Within r2SCAN, orthorhombic S4 Sn1 Sr2 (space group Ama2) (+2% [100] uniaxial strain, lateral dimensions fixed) is found to have a mean distance to the nearest neighbour of 2.556 Å, a shortest distance from S to its first shell of neighbours of 2.397 Å and a longest distance from S to its first shell of neighbours of 2.427 Å.
Within PBE, TiSiO4 (space group P-3m1) (on the lattice of HfSiO4) is found to have a mean distance to the nearest neighbour of 1.763 Å and a mean distance from the Ti site to its 4 nearest neighbours of 1.868 Å.
Within PBEsol, monoclinic C1 Ge3 O8 (space group C2) (lattice parameters set to Si3CO8 values) is found to have a mean distance to the nearest neighbour of 1.601 Å and a mean distance from the Ge site to its 4 nearest neighbours of 1.760 Å.
Al4P3As (space group Amm2) (on the lattice of Al4P3Sb) was studied in PBE, where its mean distance to the nearest neighbour equals 2.448 Å and its mean distance from the As site to its 4 nearest neighbours equals 2.502 Å.
A two-dimensional crystal of lead(II) oxide (lattice parameters set to SnO values) was studied in PBE, where its mean distance to the nearest neighbour equals 2.305 Å, its height between the outermost atoms equals 2.525 Å and its mean distance from the Pb site to its 4 nearest neighbours equals 2.305 Å.
cubic Bi1 Lu1 Ni1 (space group F-43m) (lattice parameters set to LuNiSb values) was studied in PBEsol, where its mean distance to the nearest neighbour equals 2.674 Å and its mean distance from the Bi site to its 4 nearest neighbours equals 2.674 Å.
trigonal Br1 I2 Na3 (space group P-3m1) ((0001)-plane biaxial strain: +3%, cell clamped out of plane) was studied in PBE, where its mean distance to the nearest neighbour equals 3.221 Å, its shortest distance from I to its first shell of neighbours equals 3.289 Å and its longest distance from I to its first shell of neighbours equals 3.290 Å.
monoclinic sodium iridate (space group C2/m) ((001)-plane biaxial strain: -4.5%, cell clamped out of plane) was studied in PBE, where its mean distance to the nearest neighbour equals 2.109 Å, its shortest distance from Na to its first shell of neighbours equals 2.217 Å and its longest distance from Na to its first shell of neighbours equals 2.404 Å.